Simulation summary

* rhombohedral MoNa₃O₃F₃ (R3): HSE06 theoretical band-gap energy 5.6 eV
* monoclinic NiMnP (P2₁/m): r2SCAN theoretical band-gap energy 0.0 eV
* BaAg2F6 (P-31m): r2SCAN theoretical band-gap energy 0.0 eV
* trigonal OsNaKBr₆ (P3̄1c): HSE06 theoretical band-gap energy 1.5 eV